| crystal | space group | system | functional | remark | result |
|---|---|---|---|---|---|
| Mg$_{3}$IrAu$_{2}$ | P4/mmm | - | r²SCAN | - | density of states within about 0.2 eV of the Fermi level 0.260 states/eV per atom; shear modulus (Hill average) 48.13 GPa; Young's modulus (Hill average) 125.9 GPa; elastic constant C11 168.2 GPa; elastic constant C12 79.37 GPa; elastic constant C13 92.43 GPa |
| PbCdTe$_{2}$ | Amm2 | - | vdW-DF2 | doubtful: it includes the strain energy of another functional's geometry | energy of formation -0.20 eV/atom |
| RbFeGaF6 | P312 | +1.2% shear strain between [0001] and [1-100] | GGA-PBEsol | - | largest spin moment on one atom 3.521 μB; shear stress 0.139 GPa |
| MgCd3Se4 | P21/m | on the lattice of MgCd3S4 | HSE | - | calculated band gap 0.71 eV |